DFT results

Formula, Symmetry, Case, Theory, Remark, Surface formation energy [J m⁻²]
barium selenite (BaSeO3), P2_1/m, "(010) face, 8.5 Å thick film", DFT (PBE), doubtful: it includes the strain energy of another functional's geometry, 0.44
GaAl2P3, Imm2, "(010) surface, 17.4 Å film", MACE-MPA-0+D3(BJ) (machine-learned potential), -, 1.11
NbWSi4 (niobium tungsten silicide), Cmmm, "(100) face, 9.1 Å thick film", DFT (PBEsol), -, 2.41
γ-zirconium monohydride(101), -, 10.9 Å thick film, DFT (PBE), -, 1.52
beta-gallium oxide(100), -, 11.9 Å thick film, SevenNet-l3i5 (machine-learned potential), -, 0.44
Cd5S4Se, R3m, "(11-20) surface, 8.5 Å film", DFT (PBE), -, 0.32
InGaPAs, R3m, "(11-20) surface, 4.1 Å film", PET-MAD-S 1.6 (machine-learned potential), -, 0.56
intermetallic LaAuAl3(100), I4mm, 4.4 Å thick film, PET-OMAD-S (machine-learned potential), -, 1.16
ordered RuP0.5As0.5(010), Pmc2_1, 6.5 Å thick film, DFT (PBE), -, 1.88
Pb3SeTe2(110), I4/mmm, 12.7 Å thick film, MACE-MPA-0 (machine-learned potential), -, 0.11
ruthenium (Ru), -, "(10-10) face, 7.0 Å thick film", DFT-LDA, -, 3.55
TiNiSi4 (titanium nickel silicide), R-3m, "(11-20) face, 5.5 Å thick film", DFT (PBEsol), -, 1.70
TaVO5 (tantalum vanadium oxide), Pmn2_1, "(100) face, 3.8 Å thick film", PET-MAD-S 1.6 (machine-learned potential), -, 0.56
ordered PdGe0.5Si0.5(100), Pmn2_1, 7.0 Å thick film, DFT (PBEsol), doubtful: it includes the strain energy of another functional's geometry, 1.37
BaAgAs (barium silver arsenide), P6_3/mmc, "(11-20) face, 11.4 Å thick film", DFT (PBEsol), -, 0.83
Zr4CAs4(100), I4/mmm, 4.6 Å thick film, DFT (PBEsol), -, 0.68